Simulation summary

Formula & Symmetry & Theory & Calculated G0W0 band gap without excitonic effects [eV] \\
\hline
Cs2NaLi4SbTe2 & I4/mmm & G0W0 from r2SCAN, before the exciton & 2.56 \\
NaTaO3 & R-3 & G0W0 from r2SCAN, before the exciton & 7.15 \\
orthorhombic lutetium orthoaluminate & - & G0W0 from r2SCAN, before the exciton & 8.77 \\
ilmenite-type zinc metasilicate & No. 148 & G0W0 from r2SCAN, before the exciton & 6.90 \\
LiBaAl$_3$N$_4$ & No. 88 & G0W0 from r2SCAN, before the exciton & 4.22 \\
CrVO4-type indium orthophosphate & No. 63 & G0W0 from r2SCAN, before the exciton & 5.73 \\